* SnAt2, ultrathin sheet, two layers, turned 180°, At over At: sX-LDA ionization potential 6.02 eV
* PbAt2, ultrathin sheet: PBEsol ionization potential 5.88 eV
* Te2Se, sheet, two layers, turned 180°, Te over Se: HSE06+D3 (remark: doubtful) ionization potential 5.88 eV
* SrH2S2, ultrathin sheet, two layers, parallel, H over S: rVV10 ionization potential 5.33 eV